Q: What does r²SCAN+rVV10 give for an isolated Mn atom adsorbed on the bare (10-10) facet of wurtzite ZnO?
A: The shortest distance to an O atom at the transition state of the lowest-barrier hop is 1.98 Å, the h<sub>TS</sub> of the easiest hop (zero at the clean surface's outermost atom) is 1.46 Å, the net Bader charge at the saddle point of the lowest-energy hopping path is 0.67 e and the magnitude of the adatom's Hirshfeld spin moment at the transition state of the lowest-barrier hop is 4.98 Bohr magnetons.

Task: estimate the DD-r²SCAN result for Zr replacing Mg (Zr<sub>Mg</sub>) in B1 magnesium oxide (net spin 1 μB at charge +1 and 2 μB at charge 0) (remark: the carrier changes its orbital on the way; from an extrapolated curve; such barriers missed their lab check, and real ones can be far lower).
Answer: classical electron trapping barrier from configuration-coordinate potential energy curves, defect charge +1 before capture 0.02 eV